[DFT-PBEsol] ordered Ge0.1Sn0.9 (space group R3m, no. 160): average DOS within approximately ±0.2 eV of the Fermi level = 0.084 states/eV per atom